First-principles data

| compound | symmetry | functional | result | experimental value |
|---|---|---|---|---|
| NiSnSb | Pmn2$_{1}$ | r²SCAN | colour CIELAB (L*) 83; colour CIELAB (a*) 1; colour CIELAB (b*) -1; colour CIELAB (C*) 2 | - |
| RbFeIrO$_{6}$ | C2 | r2SCAN+U | electrons per atom (filled shells, Rb 4p) 6.0; band centre from the valence band top (filled shells, Rb 4p) -8.81 eV; electrons per atom (filled shells, Fe 3d) 5.6; band centre from the valence band top (filled shells, Fe 3d) -5.60 eV; electrons per atom (filled shells, Ir 5d) 5.8; band centre from the valence band top (filled shells, Ir 5d) -5.69 eV | - |
| Ti2ON2 | P1 | r2SCAN shifted to the HSE06 gap | refractive index at long wavelengths 2.99; electronic permittivity 8.93; refractive index at 589 nm 3.30; birefringence at long wavelengths 0.046; birefringence at 589 nm 0.078; onset of direct absorption at 1 per μm 2.51 eV | - |
| WPt4Cu | C2/m | r²SCAN | calculated band gap 0.00 eV | - |
| Hf$_{2}$WAl | P4/mmm | r²SCAN | formation energy -0.23 eV per atom | - |
| CaScPt$_{2}$Al | I-4m2 | r²SCAN | resistivity times mean free path along worst axis 16.5 ×10⁻¹⁶ Ω m² | - |
| Mg$_{2}$AgGe$_{2}$ | P4/mbm | r²SCAN | absorption of a small sphere in water (400 to 700 nm) 13 μm²/μm³; absorption of a small sphere in water (700 to 1350 nm) 5.3 μm²/μm³ | - |
| CuGe$_{2}$P$_{3}$ | Cc | r²SCAN | electrons per atom (filled shells, Cu 3d) 9.7; band centre from the valence band top (filled shells, Cu 3d) -3.38 eV; electrons per atom (filled shells, Ge 4s) 1.3; band centre from the valence band top (filled shells, Ge 4s) -10.47 eV; electrons per atom (filled shells, Ge 4p) 2.4; electrons per atom (filled shells, P 3p) 3.7 | - |
| KGaSe$_{2}$ | C2/c | r2SCAN+rVV10 | shear modulus 13.3 GPa; Young's modulus 34.7 GPa; Poisson ratio 0.31; density 3.96 g/cm³; hydrostatic bulk modulus 30.1 GPa; universal anisotropy index 1.1 | - |
| CdNpF$_{6}$ | Fm-3m | r2SCAN+U | field gradient Vzz (Cd) 0.00 ×10²¹ V/m²; field gradient Vzz (Np) 0.00 ×10²¹ V/m²; field gradient Vzz (F) 7.62 ×10²¹ V/m²; field gradient's asymmetry (F) 0.00 | - |
| K$_{2}$FeCl$_{4}$ | P2$_{1}$ | r2SCAN+U+rVV10 | mean Bader charge (K) 0.87 e; mean Bader charge (Fe) 1.29 e; mean Bader charge (Cl) -0.76 e | - |
| YScCu2Ge2 | P-3m1 | r²SCAN | resistivity times mean free path along worst axis 52.4 ×10⁻¹⁶ Ω m² | - |
| Na$_{4}$BiInO$_{6}$ | C2 | r²SCAN | quadrupole coupling size (In) 76.3 MHz; highest NQR line (In) 12.7 MHz | - |
| Rb$_{2}$U$_{2}$S$_{5}$ | Cmce | r2SCAN+rVV10 | formation energy -1.75 eV per atom | - |
| inverse spinel NiFe$_{2}$O$_{4}$ | Imma | r2SCAN+U | bulk over shear modulus 2.61; longitudinal sound speed 7.49 km/s; transverse sound speed 3.77 km/s; mean sound speed 4.23 km/s; Debye temperature 576 K; minimum lattice thermal conductivity 1.8 W/(m K) | NiFe2O4 (spinel, Fd-3m): longitudinal speed of sound 7.23 km/s (polycrystal), transverse speed of sound 3.66 km/s (polycrystal) |
| MgHfNiPt | F-43m | r²SCAN | sizes of spin moments (with spin-orbit coupling, Ni) 0.40 μB | - |
| ZrCo$_{3}$Al$_{2}$ | P4/mmm | r²SCAN | electrons per atom (filled shells, Zr 4d) 3.2; band centre from the Fermi level (filled shells, Zr 4d) -2.56 eV; electrons per atom (filled shells, Co 3d) 7.9; band centre from the Fermi level (filled shells, Co 3d) -2.00 eV; electrons per atom (filled shells, Al 3p) 2.4; band centre from the Fermi level (filled shells, Al 3p) -3.88 eV | - |
| C$_{21}$H$_{16}$NOP | P-1 | r2SCAN+rVV10 | mean Bader charge (C) -0.03 e; mean Bader charge (H) 0.09 e; mean Bader charge (P) 1.68 e; mean Bader charge (O) -1.25 e; mean Bader charge (N) -1.37 e | - |
| In$_{3}$ThCl$_{7}$ | Cm | r2SCAN+rVV10 | electrons per atom (filled shells, In 5s) 1.9; band centre from the valence band top (filled shells, In 5s) -2.09 eV; electrons per atom (filled shells, In 5p) 0.8; electrons per atom (filled shells, Th 6d) 2.0; electrons per atom (filled shells, Th 5f) 0.6; band centre from the valence band top (filled shells, Th 5f) -2.53 eV | - |
| V$_{5}$Mo$_{2}$Cr | Pbam | r²SCAN | nearest neighbours (V–Mo) 2.50 Å; nearest neighbours (V–Cr) 2.52 Å; nearest neighbours (V–V) 2.52 Å | - |
| SrPd$_{2}$GaGe | P4/nmm | r²SCAN | colour CIELAB (L*) 86; colour CIELAB (a*) -6; colour CIELAB (b*) 16; colour CIELAB (C*) 17 | - |
| KNa₂UF₆ | R3 | r2SCAN+U | mean electron effective mass 0.62 electron masses | - |
| NaLiS | P4/nmm | r²SCAN | field gradient Vzz (Na) 0.077 ×10²¹ V/m²; field gradient's asymmetry (Na) 0.00; quadrupole coupling size (Na) 0.194 MHz; highest NQR line (Na) 0.097 MHz; field gradient Vzz (Li) 0.00 ×10²¹ V/m²; field gradient Vzz (S) 0.85 ×10²¹ V/m² | - |
| Nb$_{5}$V$_{2}$Mo$_{5}$ | C2/m | r²SCAN | states at the Fermi level per eV per atom of its element (Nb 4d) 0.65; states at the Fermi level per eV per atom of its element (V 3d) 0.86; states at the Fermi level per eV per atom of its element (Mo 4d) 0.45 | - |